Calculations on OsSeS (Pca2₁, #29) with DFT-HSE06 yield a calculated smallest direct gap of 0.81 eV and a calculated band-gap energy (incl. SOC) of 0.43 eV.
Calculations on diopside (CaMgSi2O6) (C2/c) with DFT-HSE06 yield a calculated smallest direct gap of 7.08 eV.
Calculations on ordered Ge₀.₄₃₇₅Si₀.₅₆₂₅ (P1, #1) with DFT-r2SCAN yield a volumetric mass density of 3.73 g/cm^3, a decomposition energy ΔEd (compound minus competing phases) of 8 meV/atom and an E_coh of 4.32 eV atom⁻¹.
With r2SCAN+U, we obtain for LiCa7Fe8Te8O48 (P1) a G of 45 GPa and an E-modulus of 117 GPa.